With PBE+D3, we obtain for the point defect V(Zn)⁰ (site 3 of 3) in Hg1 Se2 Te2 Zn3 (space group Pmm2) (32-site supercell) a net μ_spin per cell of 0.000 μ_B and a largest local spin magnetic moment μ_spin of 0.000 μ_B.

With HSE06@PBE, we obtain for 2H-SnS₂ (space group P-3m1) a calculated max. energy gap near E_F of 2.153 eV and a calculated energy gap between occupied and unoccupied states of 2.153 eV. In experiments on SnS2 (P-3m1), the band gap is 2.2 eV (298 K, direct).